Simulation summary

According to DFT-PBEsol, W diffusion along the symmetric tilt grain boundary of hcp Ru with boundary plane (20-21) and tilt axis [1-210] (remark: the same calculation in r2SCAN missed its lab check) has a ΔE_sub of W relative to the most stable W state there of 0.00 eV and an excess energy of the W_Ru–V_Ru defect complex over the most favorable W state there of 2.04 eV.